Computed values

| compound | symmetry | functional | result |
|---|---|---|---|
| CuScS2 | P3m1 | DFT (r2SCAN) | clamped-ion permittivity ε_∞ computed with the r2SCAN functional 9.35 |
| hexagonal TlScS2 | P63/mmc | DFT (r2SCAN) | cell volume per atom 23.2 Å³ per atom |